Computed values

Q: What does HSE06//r²SCAN+rVV10 give for initially bare a-HfO2 after replacement of 0.8 O/nm² with F (2 F per O replaced) (surface unit cell of 1.20 nm²) (remark: one patch of a glass that a learned potential made)?
A: The HOMO level of the slab's upper half relative to vacuum is -8.07 eV and the vacuum-referenced CBM projected on the upper half of the slab is -2.59 eV.

Q: What does r²SCAN+rVV10 give for AlN (10-10) surface, bare before adsorption, with 4.3 × 10¹⁴ H atoms/cm² adsorbed (surface unit cell of 0.93 nm²)?
A: The HOMO level of the slab's upper half relative to vacuum is -6.27 eV and the vacuum-referenced CBM projected on the upper half of the slab is -2.45 eV.

Task: estimate the HSE06//r²SCAN+rVV10 result for initially bare amorphous Al2O3, after adsorbing 2.7 HCl per nm² (1.11 nm² cell) (remark: a rebuilt layer, which a real surface needn't reach; one patch of a glass that a learned potential made).
Answer: HOMO level of the slab's upper half relative to vacuum -8.39 eV and vacuum-referenced CBM projected on the upper half of the slab -2.78 eV